Simulation summary

GaAl₄P₂As₃ in R3m / SevenNet-l3i5 (machine-learned potential) / elastic constant C44: 30.00 GPa / Poisson's ratio (Hill average): 0.291 / Vickers hardness (empirical estimate): 5.219 GPa / longitudinal speed of sound in a polycrystal: 5.837 km/s / transverse speed of sound in a polycrystal: 3.167 km/s / elastic Debye temperature: 373.3 K
HgZn₃Se₃Te in P3m1 / PBEsol / elastic constant C44: 17.00 GPa / Poisson's ratio (Hill average): 0.334 / longitudinal speed of sound in a polycrystal: 3.625 km/s / transverse speed of sound in a polycrystal: 1.809 km/s / elastic Debye temperature: 206.2 K